Simulation summary

InGaZnO4 (amorphous, low density, 5.24 g/cm³), In atom (bonded to 6 O; to 7 O without the defect; 2.93 Å from the defect) at an O vacancy holding two H (charge +2; as one H on metal and a hydroxyl; the missing O was bonded to 2 In and 2 Zn; nearest metals In at 2.0 Å, In at 2.2 Å, Zn at 2.2 Å, Zn at 2.3 Å and Ga at 3.4 Å) | r²SCAN (remark: not checked against measurements; a learned potential made the glass; without the cell's charged background, about 0.2 eV higher per unit of positive charge; with the core hole its sign may differ) | initial-state chemical shift of the In 1s binding energy from its mean in the defect-free film: -0.06 eV | initial-state In 1s core-level binding energy shift relative to the same atom in the defect-free structure: 0.11 eV